Calculated properties

Q: What does r²SCAN give for an aluminum-on-zinc substitution in Zn2Pt3Mg3 [#193] (1 in 8)?
A: The density of electronic states g(E) within roughly 0.4 eV on either side of the Fermi level is 0.346 states/eV per atom.

Q: What does r²SCAN give for a neutral ruthenium-on-tantalum antisite in Rh2RuTa [#123] (32-atom cell, from the pure elements)?
A: The defect formation energy is 2.5 eV.

Q: What does PET-OMat-S (machine-learned potential) give for Fe2Co5Ni4Pd [C2/m]?
A: The bulk modulus is 177 GPa.

Task: estimate the TASK result for NbY4N5(110) surface [#79] (10.6 Å film).
Answer: density of electronic states g(E) within roughly 0.2 eV on either side of the Fermi level 0.251 states/eV per atom

Task: estimate the r²SCAN+D3(BJ)-ATM result for the (111) surface of Se [Pm-3m] (9.7 Å film) (remark: doubtful: the gap is so narrow that the bands may be crossed or inverted).
Answer: calculated band gap 0.0 eV
In experiments on bulk Se (hexagonal, P3121), the band gap is 1.74 eV (300 K).

Task: estimate the r²SCAN result for Pb2GaLiO6 [#162].
Answer: formation energy -1.3 eV per atom

Task: estimate the r²SCAN+D3(BJ) result for a nanosheet of AgSCO3F3 [#148] (2 layers).
Answer: harmonic mean of the directional hole effective masses 1.735 m0

Task: estimate the r²SCAN result for the (100) surface of Ti3Ag [P4/nmm] (4.3 Å film) (remark: doubtful: the cell's symmetry or starting geometry may have kept it from a lower structure).
Answer: avg. NN distance r_NN 2.704 Å, slab thickness d between the centres of the outermost atoms 2.816 Å and smallest interatomic separation 2.439 Å

Task: estimate the HSE06 result for the (100) surface of MgZnSe2 [Pmn21] (10.2 Å film).
Answer: surface energy σ 0.4 J m-2

Task: estimate the BEEF-vdW result for Ga2PdY2(010) surface [#12] (4.3 Å film).
Answer: work function φ 3.7 eV

Task: estimate the r²SCAN result for Zr4InGe [P4/mcc].
Answer: lattice constant a 6.788 Å and unit cell dimension c 5.592 Å

Q: What does r²SCAN give for GaAgMgCa(110) surface [#216] (7.3 Å film)?
A: The work function φ is 3.5 eV.

Task: estimate the r²SCAN result for SbScO3 [#160].
Answer: C44 25.72 GPa, polycrystalline Poisson's ratio ν (Hill average) 0.318, speed of sound (longitudinal, polycrystalline) 5.343 km/s, shear sound speed (polycrystalline) 2.761 km/s and Θ_D (elastic) 374.4 K

Q: What does HSE06 give for a neutral oxygen monovacancy (5-fold site) in NiMg6O8 [#225] (60-atom cell) (remark: doubtful)?
A: The calculated max. energy gap near E_F is 1.496 eV.

Q: What does r²SCAN give for Pt2Ta(110) surface [#71] (11.4 Å film)?
A: The avg. NN distance r_NN is 2.678 Å, the slab thickness d between the centres of the outermost atoms is 9.386 Å and the smallest interatomic separation is 2.660 Å.

Q: What does LDA give for Au8TaZr [#65]?
A: The formation energy is -0.2 eV per atom.

Q: What does HSE06 give for a cadmium-on-gold substitution in Zn2AuY3 [#164] (1 in 6)?
A: The density of electronic states g(E) within roughly 0.4 eV on either side of the Fermi level is 0.557 states/eV per atom.

Q: What does r²SCAN+D3(BJ) give for a nanosheet of V2MgO2F8 [#12] (2 layers)?
A: The avg. NN distance r_NN is 1.753 Å, the height difference Δz between the highest and lowest atoms is 12.76 Å and the mean interlayer distance is 6.711 Å.

Q: What does HSE06 give for AlTi5Sb2(101) surface [#140] (6.9 Å film) (remark: doubtful: it includes the strain energy of another functional's geometry)?
A: The surface energy σ is 1.7 J m-2.

Task: estimate the r²SCAN+D3(BJ) result for a copper-on-cadmium substitution in wurtzite cadmium sulfide (1 in 18).
Answer: M_tot per cell 0.998 μ_B and maximum local spin moment 0.368 μ_B

Task: estimate the r²SCAN result for an iron-on-ruthenium substitution in Cu5Co3Ru2 [#187] (25% Fe).
Answer: density of electronic states g(E) within roughly 0.4 eV on either side of the Fermi level 0.661 states/eV per atom, spin polarization near the Fermi level -19.06 %, M_tot per cell 13.07 μ_B and maximum local spin moment 2.947 μ_B

Q: What does PBEsol give for ZnNi2Mo(110) surface [#123] (9.3 Å film)?
A: The density of electronic states g(E) within roughly 0.2 eV on either side of the Fermi level is 0.761 states/eV per atom.

Q: What does PBEsol give for the (001) surface of MoCoNi2 [Cmcm] (6.2 Å film)?
A: The work function φ is 5.2 eV.

Q: What does PBEsol give for Al5Ni2RhRu2 [#99]?
A: The density of electronic states g(E) within roughly 0.4 eV on either side of the Fermi level is 0.464 states/eV per atom.